Simulation summary

| compound | space group | method | result | measured |
|---|---|---|---|---|
| body-centered cubic Na | - | vdW-DF3-opt2 | sound velocity, longitudinal 3.31 km s⁻¹; transverse sound velocity vt 1.55 km s⁻¹; Debye temperature TD 143 K | longitudinal speed of sound = 3.305 km/s, transverse speed of sound = 1620 m/s (at 12 MHz), Debye temperature = 157 K (single crystal, crystalline state) |
| half-Heusler ZrNiSn | F-43m | r²SCAN | incompressibility 131 GPa | - |